DFT results

compound; system; functional; remark; result
2×1-reconstructed (100) face of silicon with one hydrogen atom chemisorbed on every dimer atom; band of the antisymmetric deformation of CH3 bonded to Si (6 modes per cell) at the reacting site after the step Si-H* + SiMe3(NMe2) → Si-SiMe3* + HNMe2, simulation cell of 1.2 nm²; r2SCAN+rVV10; the product may have lower forms; "harmonic wavenumber of the band's lowest mode 1425 cm-1; harmonic wavenumber of the band's highest mode 1448 cm-1"
hydroxylated (101) face of α-cristobalite SiO2 with 4.9 OH nm⁻² present as single silanols; band of the O-H stretch of weakly hydrogen-bonded OH bonded to Si (2 modes per cell) at the reacting site after the step O-H* + SiPh(OMe)3 → O-SiPh(OMe)2* + MeOH, simulation cell of 1.6 nm²; r2SCAN+rVV10; "such values missed their lab check in r2SCAN+rVV10; the product may have lower forms"; "harmonic wavenumber of the band's lowest mode 3731 cm-1; harmonic wavenumber of the band's highest mode 3743 cm-1"
hydroxylated (0001) surface of α-Al2O3 at a bridging OH coverage of 15.3 nm⁻²; "band of the bend of OH bonded to two Al (the 3rd highest in wavenumber of 4 such; 2 modes per cell) at the reacting site before the step O-H* + SiMe3Cl → O-SiMe3* + HCl, simulation cell of 1.4 nm²"; r2SCAN+rVV10; "such values missed their lab check in r2SCAN+rVV10; less sure, as it couples to atoms that were held"; "harmonic wavenumber of the band's lowest mode 805 cm-1; harmonic wavenumber of the band's highest mode 815 cm-1"
4H-SiC(0001), with one H on each top Si atom; band of the Si-H stretch of SiH bonded to three C (4 modes per cell) at the reacting site after the step Si-H* + MoO2Cl2 → Si-MoO2Cl* + HCl, 1.0 nm² cell; r2SCAN+rVV10; the product may have lower forms; "harmonic wavenumber of the band's lowest mode 2214 cm-1; harmonic wavenumber of the band's highest mode 2225 cm-1; harmonic wavenumber (as seen by a field normal to the surface) 2222 cm-1; harmonic wavenumber (as seen by a field parallel to the surface) 2216 cm-1"
AlN(10-10), with one NH2 on each top Al and one H on each top N; band of the scissor of NH2 bonded to Al (2 modes per cell) at the reacting site after the step N-H* + Hf(NMe2)4 → N-Hf(NMe2)3* + HNMe2, 0.9 nm² cell; r2SCAN+rVV10; "noisy force constants; the product may have lower forms"; "harmonic wavenumber of the band's lowest mode 1558 cm-1; harmonic wavenumber of the band's highest mode 1571 cm-1; harmonic wavenumber (as seen by a field normal to the surface) 1558 cm-1; harmonic wavenumber (as seen by a field parallel to the surface) 1569 cm-1"
Ge(100)-(2×1), with one OH and one H on each dimer, and every OH on the same side of the row; "band of the skeletal bend at N bonded to two C and Hf (mixed with the skeletal bend at Hf bonded to three N and O; rock of CH3 bonded to C; 2 modes per cell) at the reacting site after the step O-H* + Hf(NEtMe)4 → O-Hf(NEtMe)3* + HNEtMe, 1.3 nm² cell"; r2SCAN+rVV10; the product may have lower forms; "harmonic wavenumber of the band's lowest mode 423 cm-1; harmonic wavenumber of the band's highest mode 449 cm-1"
hydroxylated monoclinic HfO2(-111) with terminal and bridging OH densities of 2.3 and 2.3 nm⁻² respectively; "band of the Mo-Cl stretch of Cl bonded to Mo (mixed with the skeletal bend at Hf bonded to seven O; 2 modes per cell) at the reacting site after the step O-H* + MoO2Cl2 → O-MoO2Cl* + HCl, simulation cell of 1.3 nm²"; r2SCAN+rVV10; "such values missed their lab check in r2SCAN+rVV10; the product may have lower forms; less sure, as it couples to atoms that were held"; "harmonic wavenumber of the band's lowest mode 406 cm-1; harmonic wavenumber of the band's highest mode 420 cm-1"
hydroxylated bixbyite In2O3(111), with 3.4 bridging OH per nm²; "band of the skeletal bend at Mo bonded to Cl and three O (mixed with the skeletal bend at In bonded to six O; 3 modes per cell) at the reacting site after the step O-H* + MoO2Cl2 → O-MoO2Cl* + HCl, 1.8 nm² cell"; r2SCAN+rVV10; "such values missed their lab check in r2SCAN+rVV10; the product may have lower forms"; "harmonic wavenumber of the band's lowest mode 335 cm-1; harmonic wavenumber of the band's highest mode 343 cm-1; harmonic wavenumber (as seen by a field normal to the surface) 343 cm-1; harmonic wavenumber (as seen by a field parallel to the surface) 338 cm-1"
TiN(111), with a full layer of O in the places of the next N; band of the antisymmetric Ti-O stretch of O bonded to three Ti (22 modes per cell), simulation cell of 0.9 nm²; r2SCAN+rVV10; "such values missed their lab check in r2SCAN+rVV10; an idealized termination; less sure, as it couples to atoms that were held"; "harmonic wavenumber of the band's lowest mode 371 cm-1; harmonic wavenumber of the band's highest mode 461 cm-1"
clean Ru(0001); "band of the C-H stretch of CH3 bonded to N (the 2nd highest in wavenumber of 5 such; 4 modes per cell) at the reacting site after the step Hf(NMe2)4 → Hf(NMe2)3* + NMe2*, simulation cell of 1.0 nm²"; r2SCAN+rVV10; "such values missed their lab check in r2SCAN+rVV10; the product may have lower forms"; "harmonic wavenumber of the band's lowest mode 2944 cm-1; harmonic wavenumber of the band's highest mode 2969 cm-1"
β-Si3N4(0001) with 6.0 NH2 and 6.0 NH per nm²; "band of the umbrella of CH3 bonded to C (mixed with the wag of CH2 bonded to C and N; 4 modes per cell) at the reacting site after the step N-H* + Hf(NEtMe)4 → N-Hf(NEtMe)3* + HNEtMe, 1.5 nm² cell"; r2SCAN+rVV10; "such values missed their lab check in r2SCAN+rVV10; the product may have lower forms"; "harmonic wavenumber of the band's lowest mode 1365 cm-1; harmonic wavenumber of the band's highest mode 1378 cm-1"
hydroxylated MgO(111), with 13.1 bridging OH per nm²; band of the O-H stretch of weakly hydrogen-bonded OH bonded to three Mg (3 modes per cell) at the reacting site after the step O-H* + HfCl4 → O-HfCl3* + HCl, 0.9 nm² cell; r2SCAN+rVV10; "such values missed their lab check in r2SCAN+rVV10; the product may have lower forms"; "harmonic wavenumber of the band's lowest mode 3711 cm-1; harmonic wavenumber of the band's highest mode 3723 cm-1; harmonic wavenumber (as seen by a field normal to the surface) 3722 cm-1; harmonic wavenumber (as seen by a field parallel to the surface) 3713 cm-1"